A (010)-oriented surface of orthorhombic BeZn₂Si₃As₆ (Pna2₁) was studied in r²SCAN, where its ionisation energy equals 5.32 eV.
Within r²SCAN, orthorhombic LaTh₃Al₈ (Cmcm) is found to have a ΔH_f of -0.46 eV/atom.
Within r2SCAN+rVV10, orthorhombic Ga₃AsS₃ (P222₁) is found to have a compression modulus of 54 GPa.
monoclinic K₃Cu₃W₂S₇ (P2₁) was studied in r²SCAN, where its compression modulus equals 25 GPa.